Calculated properties

## HfGe2F8 (C2/m), (001) surface, ending in Ge over F, from the bulk band edges
HSE06 results
CBM depth below vacuum: 1.72 eV

## half-Heusler ScAuSn (110), ScAuSn termination above ScAuSn, from the bulk band edges
HSE06 results
CBM depth below vacuum: 4.00 eV

## nitratine (NaNO3) (R-3c, rhombohedral), (0001) facet, a half layer of Na termination above NO3, from the bulk band edges
HSE06 results
CBM depth below vacuum: 2.04 eV

## BaCrF5 (010) (P212121, orthorhombic), F termination above 2 F, from the bulk band edges
r2SCAN+U results
CBM depth below vacuum: 2.89 eV

## K2Na(NH2)3 (112) (P42/m, tetragonal), 2 H (out of NH4) termination above a half layer of K, NH2 (out of NH4) and N, from the bulk band edges
HSE06 results
CBM depth below vacuum: 0.88 eV

## Sn4Se3S (100) (Pm, monoclinic), Sn termination above Se, from the bulk band edges
HSE06 results
CBM depth below vacuum: 3.58 eV

## NaMoSbO5 (110) (P21/c, monoclinic), Na termination above O, from the bulk band edges
HSE06 results
CBM depth below vacuum: 2.36 eV

## CdZnTeSe (11-20) (R3m, rhombohedral), CdZnTeSe termination above CdZnTeSe, from the bulk band edges
r2SCAN+rVV10 results
CBM depth below vacuum: 4.40 eV

## La3AsO3 (C2/m), (001) surface, ending in O over La, from the bulk band edges
HSE06 results
CBM depth below vacuum: 0.94 eV

## Ca5TeSe4 (110) (I4/m, tetragonal), CaSe termination above CaSe and CaSe, from the bulk band edges
HSE06 results
CBM depth below vacuum: 2.26 eV

## C7H3NO4Pb (10-1) (P21/c, monoclinic), H (out of OH2) termination above O (out of CO), CH, C, O, a half layer of Pb2C4, O, C (out of CO), C, OH (out of OH2) and N, from the bulk band edges
r2SCAN+rVV10 results
CBM depth below vacuum: 3.12 eV

## Zn2Si2As3P (11-1) (C2, monoclinic), SiAs termination above ZnAs, from the bulk band edges
r2SCAN results
CBM depth below vacuum: 3.88 eV

## Ge3As2Se6 (01-18) (R-3m, rhombohedral), Se termination above As, from the bulk band edges
r2SCAN+rVV10 results
CBM depth below vacuum: 4.23 eV

## CaMgSi2O6 (C2/c), (110) surface, ending in O over Ca, from the bulk band edges
r2SCAN results
CBM depth below vacuum: 2.22 eV

## InGaS3 (010) (Cmc21, orthorhombic), S termination above S and Ga, from the bulk band edges
HSE06 results
CBM depth below vacuum: 4.57 eV

## BaYCo2O5 (Pmma), (101) surface, ending in half a plane of O over O and O, from the bulk band edges
r2SCAN results
CBM depth below vacuum: 3.94 eV

## LaI3 (Cmcm), (001) surface, ending in I over LaI, from the bulk band edges
r2SCAN+rVV10 results
CBM depth below vacuum: 4.25 eV

## Hf2NiRuSb2 (001) (I-42d, tetragonal), Ru (out of NiRu) termination above Hf2Sb2, from the bulk band edges
HSE06 results
CBM depth below vacuum: 3.42 eV

## CaCuP2O7 (P21/c), (001) surface, ending in O over Ca, from the bulk band edges
HSE06 results
CBM depth below vacuum: 4.01 eV

## Ba(OH)Br (100) (Pnma, orthorhombic), Br termination above O, from the bulk band edges
r2SCAN results
CBM depth below vacuum: 2.08 eV

## LiLa2SbO6 (P21/c), (010) surface, ending in O over O and La, from the bulk band edges
HSE06 results
CBM depth below vacuum: 1.26 eV

## Er3CuSiS7 (11-20) (P63, hexagonal), Er (out of ErS) termination above Er, S (out of ErS) and 2 S, from the bulk band edges
HSE06 results
remark: 4f levels left out
CBM depth below vacuum: 1.92 eV

## Bi4O7 (100) (P-1, triclinic), a half layer of Bi2O2 termination above BiO2, from the bulk band edges
r2SCAN results
CBM depth below vacuum: 3.47 eV

## Li3As (P63/mmc), (0001) surface, ending in Li over LiAs, from the bulk band edges
r2SCAN results
CBM depth below vacuum: 2.03 eV

## βII-Li2ZnSiO4 (120), Li termination above O, Zn, a half layer of O and LiO, from the bulk band edges
r2SCAN results
CBM depth below vacuum: 1.63 eV

## La2MgRuO6 (0001) (R-3, rhombohedral), a half layer of Mg termination above LaO3, from the bulk band edges
r2SCAN results
CBM depth below vacuum: 2.43 eV

## Ba3SrIrO6 (02-21) (R-3c, rhombohedral), O (out of BaSrO2) termination above O, Ba, Ir, Ba, O, O, BaSrO2 and O, from the bulk band edges
r2SCAN results
CBM depth below vacuum: 2.78 eV

## Mg2Si5N8 (001) (Cc, monoclinic), Si termination above Mg, from the bulk band edges
HSE06 results
CBM depth below vacuum: 1.51 eV

## manganochromite (MnCr2O4), (100) facet, a half layer of Mn termination above 2 O, from the bulk band edges
HSE06 results
CBM depth below vacuum: 1.52 eV

## NaHSeO4 (011) (P21/c, monoclinic), O termination above O and O, from the bulk band edges
HSE06 results
CBM depth below vacuum: 3.28 eV

## Sr3Co(CN)3 (10-10) (P63/m, hexagonal), N termination above Sr, from the bulk band edges
r2SCAN results
CBM depth below vacuum: 1.26 eV

## Ba2CoB6O12 (01-12) (R-3, rhombohedral), O (out of BO) termination above Ba, B (out of BO) and O, from the bulk band edges
HSE06 results
CBM depth below vacuum: 1.32 eV